## cubic Mg3GaN (Pm-3m)
LDA results
volume: 14.9 Å³ per atom

## cubic BaTiO3 (Pm-3m), ε_biax = -1.2% in the (111) plane
PET-OMat-S (machine-learned potential) results
energy relative to the unstrained cell: 4.301 meV/atom
mean in-plane stress, positive in tension: -4.475 GPa

## YSc6InN8 (C2/m)
PBEsol results
mean electron mass: 0.25 electron masses

## tetragonal V2O5 (I4/mmm), in the Ta2O5 lattice
r2SCAN results
density of states within about 0.2 eV of the Fermi level: 0.348 states/eV per atom

## monoclinic Hf3ZrN4 (C2/m), +2% [001] uniaxial strain, lateral dimensions fixed
PBEsol results
remark: doubtful
energy relative to the unstrained cell: 6.589 meV/atom

## wurtzite InSb (P6_3mc)
AM05 results
remark: doubtful
elastic constant C44: 16.62 GPa
Poisson's ratio (Hill average): 0.298
Vickers hardness (empirical estimate): 2.917 GPa
longitudinal speed of sound in a polycrystal: 3.479 km/s
transverse speed of sound in a polycrystal: 1.866 km/s
elastic Debye temperature: 188.9 K
measured: InSb (F-43m): microindentation hardness 220 kgf/mm², longitudinal speed of sound 3.7 km/s, transverse speed of sound 1.91 km/s (293 K); InSb (sphalerite, F-43m): Poisson's ratio 0.27; InSb (zincblende, F-43m): Debye temperature 208 K (from elastic constants, referred to 0 K)

## tetragonal PbSrTi2O6 (P4/mmm), in the PbCaTi2O6 lattice
r2SCAN results
mean distance to the nearest neighbour: 2.110 Å
mean distance from the Sr site to its 12 nearest neighbours: 2.748 Å

## monoclinic In3Ga2AlSb6 (Cm), ε_biax = +1.5% in the (001) plane
PBEsol results
lattice constant a: 23.59 Å
lattice constant b: 4.545 Å
lattice constant c: 7.699 Å
density: 5.309 g/cm³
mean distance to the nearest neighbour: 2.722 Å
shortest distance from Al to its first shell of neighbours: 2.679 Å

## Mg5Zn2O7 (C2/m)
r2SCAN results
hole mass (harmonic mean over directions): 1.578 m_e

## trigonal TaSi3C4 (P3m1)
SevenNet-0 (machine-learned potential) results
bulk modulus: 200 GPa

## trigonal CaZnO2 (P3m1), P = 0.5 GPa
CHGNet 0.3.0 (machine-learned potential) results
shear modulus (Hill average): 23.32 GPa
Young's modulus (Hill average): 64.73 GPa
elastic constant C11: 130.8 GPa
elastic constant C12: 74.21 GPa
elastic constant C13: 83.03 GPa
elastic constant C33: 123.1 GPa

## rhombohedral HfZr3O8 (R-3m)
MACE-MPA-0 (machine-learned potential) results
remark: without LO-TO splitting
top optical phonon: 647 cm⁻¹

## rock-salt ZnO (Fm-3m), ε_biax = -1% in the (001) plane
PBEsol results
calculated smallest direct gap: 2.215 eV
measured: unstrained ZnO (wurtzite, P63mc): band gap 3.2 eV

## cubic Ba2ZrTiO6 (Fm-3m)
PBEsol results
volume: 13.6 Å³ per atom

## orthorhombic Ga2Al2PAs3 (Amm2)
PBEsol results
lattice constant a: 3.972 Å
lattice constant b: 7.942 Å
lattice constant c: 11.22 Å
density: 4.216 g/cm³
mean distance to the nearest neighbour: 2.411 Å

## L11 PtPd (R-3m), -3% biaxial strain in the (0001) plane, other dimensions held
MS2 results
density of states within about 0.2 eV of the Fermi level: 1.543 states/eV per atom
mean Fermi velocity: 3.949 10⁵ m/s
energy relative to the unstrained cell: 53.17 meV/atom
mean in-plane stress, positive in tension: -21.17 GPa